Calculated properties

When ordered SnSe₀.₂₅S₁.₇₅ [No. 156] is calculated with HSE06@PBE, the computed lowest direct bandgap is 2.074 eV. We ran r2SCAN+D3(BJ)+SOC on Zn_Al in TiNbRu₄Al₂ [No. 166] (substitution level 1/8) (remark: doubtful) and found that its density of states within about 0.4 eV of the Fermi energy is 0.522 states/eV per atom.